Simulation summary

compound & space group & case & functional & result \\
\hline
Sc$_{3}$GaC & Pm$\bar{3}$m & in the Sc$_{3}$SnC lattice & RPBE & longitudinal speed of sound in a polycrystal 6.967 km/s; transverse speed of sound in a polycrystal 4.493 km/s; elastic Debye temperature 548.7 K \\
AlGaN$_{2}$ & P3m1 & - & PET-OMat-S (machine-learned potential) & volume 11.2 Å³/atom \\